With GAM, we obtain for a neutral ruthenium-on-silver antisite defect (RuAg) in AgMoNb₂Ru₄ (P4/mmm, #123) (periodic cell with 32 atoms) a DOS within ~0.4 eV of E_F of 0.943 states/eV per atom.